rhombohedral Ag₃AuS₂(0001) (space group R32, rhombohedral), 8.2-Å-thick slab; DFT-LDA; average nearest-neighbour interatomic distance: 2.323 Å; slab thickness between the outermost nuclei: 7.634 Å; shortest interatomic distance: 2.279 Å
monoclinic Bi₃SbSe₂Te₄(010) (space group Cm, monoclinic), 4.3-Å-thick slab; DFT (PBEsol); average nearest-neighbour interatomic distance: 2.727 Å; slab thickness between the outermost nuclei: 4.718 Å; shortest interatomic distance: 2.628 Å
AlBN2 (space group R3m), (11-20) surface, 5.7 Å film; DFT (PBEsol); average nearest-neighbour interatomic distance: 1.549 Å; slab thickness between the outermost nuclei: 4.719 Å; shortest interatomic distance: 1.448 Å
tetragonal K₂CdSiSe₄(100) (space group I4̄, tetragonal), 3.8-Å-thick slab; DFT (PBE); average nearest-neighbour interatomic distance: 2.593 Å; slab thickness between the outermost nuclei: 3.141 Å; shortest interatomic distance: 2.240 Å
orthorhombic Fe₂CoAg(110) (space group Pmmm, orthorhombic), 8.6-Å-thick slab; DFT (PBE); average nearest-neighbour interatomic distance: 2.475 Å; slab thickness between the outermost nuclei: 6.998 Å; shortest interatomic distance: 2.374 Å
3R-CaSi2 (space group R-3m), (10-11) surface, 16.1 Å film; DFT (PBEsol); average nearest-neighbour interatomic distance: 2.585 Å; slab thickness between the outermost nuclei: 13.77 Å; shortest interatomic distance: 2.352 Å
orthorhombic CoPtGeSi(010) (space group Pmc2₁, orthorhombic), 18.1-Å-thick slab; DFT (PBEsol); average nearest-neighbour interatomic distance: 2.311 Å; slab thickness between the outermost nuclei: 16.65 Å; shortest interatomic distance: 2.259 Å
rhombohedral ordered Mg₀.₇₅Zn₀.₂₅O(112̄0) (space group R3̄m, rhombohedral), 7.5-Å-thick slab; DFT (PBEsol); average nearest-neighbour interatomic distance: 2.035 Å; slab thickness between the outermost nuclei: 5.927 Å; shortest interatomic distance: 1.981 Å